Calculated properties

Crystal & Method & Ev(CuBr) - Ev(ScAlO3) [eV] & Ec(CuBr) - Ec(ScAlO3) [eV] \\
\hline
CuBr(110)/ScAlO3(100) junction & r2SCAN+rVV10 with HSE06 band edges & 3.36 & -0.991 \\